Simulation summary

CsBe2SbBr8 (space group R-3)
functional: r²SCAN + spin-orbit coupling
hole-band spin splitting: 0.00 meV
linear-in-k valence-band spin-splitting parameter: 0.00 eV Å
conduction band spin-splitting energy: 0.00 meV
spin-splitting coefficient α_CB: 0.00 eV Å

C6H20BGaO (space group P-1)
functional: r²SCAN+rVV10
m_e* (5° from [101]): 0.67 mₑ
m_e* (20° from [11−1]): 1.3 mₑ
m_e* (27° from [1−1−1]): 1.4 mₑ

Zr2WPt (space group P4/mmm)
functional: r2SCAN meta-GGA
CIELAB lightness: 82
colour parameter a*: -3
b* coordinate in CIELAB colour space: -1
colour coordinate C* (CIELAB): 3

CuPd4Se8 (space group R-3m)
functional: r2SCAN meta-GGA
worst-axis resistivity scaling figure of merit ρ_0 × λ: 37.1 ×10⁻¹⁶ Ω m²

Pt4Ge3Si (space group Pm)
functional: r2SCAN meta-GGA
electron occupation of the 5d subshell per platinum atom: 8.9
DOS-weighted average of E − E_F over occupied Pt 5d states: -4.56 eV
electron occupation of the 4s subshell per germanium atom: 1.5
DOS-weighted average of E − E_F over occupied Ge 4s states: -9.56 eV
electron occupation of the 4p subshell per germanium atom: 2.7
DOS-weighted average of E − E_F over occupied Ge 4p states: -4.82 eV

Zn3Al4 (space group C2/m)
functional: r2SCAN meta-GGA
ħω_p (intraband, unscreened): 9.59 eV
lowest principal unscreened plasma frequency: 8.90 eV
energy of the lowest plasmon mode: 14.47 eV
localized surface plasmon resonance quality factor −ε_1/ε_2 at 633 nm: 1.9
absorptance averaged over the solar spectrum in the opaque limit: 11 %
luminous transmittance of a 10 nm thick film: 9 %

Ag7TaS6 (space group Pc)
functional: r2SCAN meta-GGA
mean Bader atomic volume of silver: 19.9 Å3
mean Bader atomic volume of tantalum: 13.7 Å3
mean Bader atomic volume of sulfur: 24.4 Å3

PbOsF7 (space group P-1)
functional: HSE06 hybrid DFT
calculated minimum direct band gap: 3.59 eV

EuPt2H6 (space group P4/mmm)
functional: r2SCAN meta-GGA
luminous transmittance of a 10 nm thick film: 57 %
energy width ΔE of the hyperbolic window: 0.00 eV
interband ε_2 averaged over 800–2500 nm: 38

K2Sr2NpO6 (space group C2/m)
functional: r²SCAN+U
μ_0M: 0.056 T

Y6Au5Ga (space group Immm)
functional: r2SCAN meta-GGA
Bader partial charge averaged over Y sites: 1.71 e
Bader partial charge averaged over Au sites: -1.78 e
Bader partial charge averaged over Ga sites: -1.35 e

PaI4Cl (space group I4/m)
functional: r²SCAN shifted to the HSE06 gap + spin-orbit coupling
calculated blueshift of the absorption onset from the bandgap: 0.19 eV
E_onset (direct absorption, α = 10/μm): 2.68 eV
direct absorption coefficient at 589 nm: 0.00 per μm
ideal solar cell efficiency η (thickness L = 0.5 μm, direct absorption): 16.3 %